Q: What does HSE06 give for a vacancy–F defect pair (V(Al)–F(O)) in alpha-alumina (R-3c) (charge 0, spin 1, about C1 symmetry, nucleus: O with 3 Al at 1.87 to 1.94 Å, with the most spin, mean of 2 alike)?
A: The principal ¹⁷O hyperfine value (smallest in size) is 36.5 MHz, the principal ¹⁷O hyperfine value (middle in size) is 36.7 MHz, the principal ¹⁷O hyperfine value (largest in size) is -147 MHz and the core-polarization part of the isotropic ¹⁷O hyperfine coupling is 51.2 MHz.

Task: estimate the HSE06 result for a Ge–As defect pair (Ge(Si)–As(Si)) in alpha-quartz silica (charge 0, spin 1/2, about C1 symmetry, nucleus: O with 1 Si at 1.63 Å and 1 As at 1.73 Å, 1.73 Å from the atom with the most spin) (remark: this charge is never the stable one).
Answer: principal ¹⁷O hyperfine value (smallest in size) -19.4 MHz, principal ¹⁷O hyperfine value (middle in size) -19.8 MHz, principal ¹⁷O hyperfine value (largest in size) -36.4 MHz and core-polarization part of the isotropic ¹⁷O hyperfine coupling 3.42 MHz

Task: estimate the HSE06 result for interstitial Ru in monoclinic HfO2 (P21/c) (charge -1, spin 1/2, about C1 symmetry, nucleus: O with 4 Hf at 2.18 to 2.32 Å and 1 Ru at 2.28 Å, 2.28 Å from the atom with the most spin) (remark: this charge is never the stable one).
Answer: principal ¹⁷O hyperfine value (smallest in size) -64.0 MHz, principal ¹⁷O hyperfine value (middle in size) -64.3 MHz, principal ¹⁷O hyperfine value (largest in size) -98.8 MHz and core-polarization part of the isotropic ¹⁷O hyperfine coupling 8.63 MHz

Task: estimate the HSE06 result for Al at the Ge position in rutile germanium dioxide (P42/mnm) (charge 0, spin 1/2, about Cs symmetry, nucleus: O with 3 Ge at 1.87 to 1.93 Å, 2.65 Å from the atom with the most spin, mean of 2 alike).
Answer: principal ¹⁷O hyperfine value (smallest in size) 2.28 MHz, principal ¹⁷O hyperfine value (middle in size) 2.62 MHz, principal ¹⁷O hyperfine value (largest in size) -9.32 MHz and core-polarization part of the isotropic ¹⁷O hyperfine coupling 2.90 MHz

Task: estimate the HSE06 result for an oxygen–hafnium divacancy (V(O)–V(Hf)) in ordered Hf0.5Zr0.5O2 (Pc) (polar orthorhombic phase, Hf and Zr in alternate (001) planes, charge -3, spin 1/2, on the O site with 2 Hf and 1 Zr at a mean 2.11 Å, about C1 symmetry, nucleus: O with 2 Hf at 2.11 to 2.24 Å and 2 Zr at 2.13 to 2.28 Å, 2.28 Å from the atom with the most spin).
Answer: principal ¹⁷O hyperfine value (smallest in size) -15.0 MHz, principal ¹⁷O hyperfine value (middle in size) -15.1 MHz, principal ¹⁷O hyperfine value (largest in size) -19.8 MHz and core-polarization part of the isotropic ¹⁷O hyperfine coupling 0.80 MHz

Task: estimate the HSE06 result for N at the O position in monoclinic zirconia (charge +2, spin 1/2, on the O site with 3 Zr at a mean 2.09 Å, about C1 symmetry, nucleus: O with 1 N at 1.38 Å and 3 Zr at 2.29 to 2.30 Å, 1.38 Å from the atom with the most spin).
Answer: principal ¹⁷O hyperfine value (smallest in size) 8.04 MHz, principal ¹⁷O hyperfine value (middle in size) 11.8 MHz, principal ¹⁷O hyperfine value (largest in size) -59.7 MHz and core-polarization part of the isotropic ¹⁷O hyperfine coupling 17.3 MHz

Task: estimate the HSE06 result for a vacancy–N defect pair (V(Zn)–N(O)) in zinc oxide (charge 0, spin 1/2, about C1 symmetry, nucleus: O with 4 Zn at 1.96 to 2.02 Å, 3.0 Å from the atom with the most spin) (remark: this charge is never the stable one).
Answer: principal ¹⁷O hyperfine value (smallest in size) -10.1 MHz, principal ¹⁷O hyperfine value (middle in size) -10.2 MHz, principal ¹⁷O hyperfine value (largest in size) -19.5 MHz and core-polarization part of the isotropic ¹⁷O hyperfine coupling 2.26 MHz

Task: estimate the HSE06 result for O on C's site next to O on C's site in 4H-SiC (P63mc) (4H polytype, charge +1, spin 1/2, on the hexagonal site of C and the hexagonal site of C, about C1 symmetry, nucleus: O with 2 Si at 1.68 to 1.71 Å, part of the defect, 2.32 Å from the atom with the most spin) (remark: this charge is never the stable one).
Answer: principal ¹⁷O hyperfine value (smallest in size) -67.8 MHz, principal ¹⁷O hyperfine value (middle in size) -68.8 MHz, principal ¹⁷O hyperfine value (largest in size) -97.0 MHz and core-polarization part of the isotropic ¹⁷O hyperfine coupling 6.00 MHz

Q: What does HSE06 give for a native O interstitial in IGZO (P2/m) (Ga and Zn ordered in rows, charge +1, spin 1/2, about Cs symmetry, nucleus: O with 1 O at 1.31 Å, 1 Ga at 2.04 Å and 1 In at 2.31 Å, part of the defect and with the most spin) (remark: the state is in doubt)?
A: The principal ¹⁷O hyperfine value (smallest in size) is 40.9 MHz, the principal ¹⁷O hyperfine value (middle in size) is 44.4 MHz, the principal ¹⁷O hyperfine value (largest in size) is -213 MHz and the core-polarization part of the isotropic ¹⁷O hyperfine coupling is 70.8 MHz.

Task: estimate the HSE06 result for N at the O position in hafnon (hafnium silicate) (charge +2, spin 1/2, about C1 symmetry, nucleus: O with 1 N at 1.41 Å, 1 Si at 1.77 Å and 2 Hf at 2.46 to 2.49 Å, 1.41 Å from the atom with the most spin) (remark: a lower, rearranged state exists).
Answer: principal ¹⁷O hyperfine value (smallest in size) 1.13 MHz, principal ¹⁷O hyperfine value (middle in size) -3.45 MHz, principal ¹⁷O hyperfine value (largest in size) -44.0 MHz and core-polarization part of the isotropic ¹⁷O hyperfine coupling 8.25 MHz

Task: estimate the HSE06 result for an interstitial N atom in beta-gallium oxide (C2/m) (charge 0, spin 1/2, about C1 symmetry, nucleus: O with 3 Ga at 1.83 to 1.94 Å, 2.88 Å from the atom with the most spin).
Answer: principal ¹⁷O hyperfine value (smallest in size) -3.22 MHz, principal ¹⁷O hyperfine value (middle in size) -3.34 MHz, principal ¹⁷O hyperfine value (largest in size) -9.51 MHz and core-polarization part of the isotropic ¹⁷O hyperfine coupling 1.44 MHz

Task: estimate the HSE06 result for an O–Ge defect pair (O(i)–Ge(Si)) in beta-silicon nitride (charge -1, spin 1/2, about C1 symmetry, nucleus: O with 1 Si at 1.76 Å, part of the defect and with the most spin) (remark: this charge is never the stable one).
Answer: principal ¹⁷O hyperfine value (smallest in size) 75.8 MHz, principal ¹⁷O hyperfine value (middle in size) 77.0 MHz, principal ¹⁷O hyperfine value (largest in size) -282 MHz and core-polarization part of the isotropic ¹⁷O hyperfine coupling 103 MHz